1. Pb3Ti2SnO9 (Cm), -4.5% uniaxial strain along [001], other dimensions held: PBEsol effective mass of electrons 1.34 m_e
2. CSe2 (P42/mnm), at 1.5 GPa: HSE06+D3 (remark: doubtful) effective mass of electrons 0.76 m_e
3. CdZnGeSe4 (I-4), -3% biaxial strain in the (001) plane: HSE06 effective mass of electrons 0.17 m_e
4. hexagonal La2Te2HF (P-6m2): rSCAN effective mass of electrons 0.36 m_e
5. monoclinic ordered GaTe0.25Se0.75 (Cm), +1.6% axial strain in the [010] direction: r2SCAN+D3(BJ) effective mass of electrons 0.17 m_e
6. MgCdMn2Te4 (R3m): r2SCAN (remark: not the ground state; doubtful) effective mass of electrons 3.84 m_e
7. triclinic C10H6Cl2N2S2 (P-1), 1 GPa: r2SCAN+D3(BJ)-ATM effective mass of electrons 0.86 m_e
8. Cu2CdSiSSe3 (Cm): r2SCAN effective mass of electrons 0.14 m_e
9. triclinic C6H14F2N2O10Sn2 (P-1), 3 GPa: rVV10 effective mass of electrons 2.01 m_e
10. Ga6AlInAs7Sb (Cm), -0.5% uniaxial strain along [001]: LAK effective mass of electrons 0.09 m_e
11. C8H2Cl4O4 (C2/m), at 4.5 GPa: rVV10 effective mass of electrons 2.10 m_e
12. CTe2 (Pnma): HSE06+D3 effective mass of electrons 0.90 m_e
13. h-BN (P63/mmc), -1.5% (0001) biaxial strain: LDA effective mass of electrons 0.48 m_e
14. monoclinic C7H8S (P21), 6 GPa: r2SCAN+D3(BJ) (remark: doubtful) effective mass of electrons 1.60 m_e
15. K2PdS2 (Cmc21): vdW-DF-C09 effective mass of electrons 0.79 m_e
16. triclinic C8H26Al2N4 (P-1): LDA effective mass of electrons 0.98 m_e
17. rhombohedral Ba2LaTaO6 (R-3), -0.5% (11-20) biaxial strain: HSE06 (remark: doubtful: the cells may differ in a second way, such as a distortion that only some of them made, so their differences needn't come from the stated change) effective mass of electrons 0.74 m_e
18. monoclinic Al2Se3S2 (Cm), +1% axial strain in the [010] direction: optB88-vdW effective mass of electrons 0.62 m_e
19. triclinic Rb2Hg3Pb2S8 (P-1): AM05 effective mass of electrons 0.47 m_e
20. BaPd2S4 (P21/m), +1.6% biaxial strain in the (001) plane: r2SCAN effective mass of electrons 1.02 m_e
21. tetragonal Hg2Zn5S7 (I-4m2): HSE06 effective mass of electrons 0.20 m_e
22. C2H8IN (C2/m): N12 effective mass of electrons 0.79 m_e
23. orthorhombic Rb2PtBrCl2I (Amm2): r2SCAN effective mass of electrons 0.65 m_e
24. brannerite-type ZnV2O6, +1% axial strain in the [001] direction: HSE06 effective mass of electrons 1.62 m_e